cubic tetrabromosilane (SiBr4) [I-43m] by PBEsol+D3(BJ) -> calculated minimum direct band gap 3.760 eV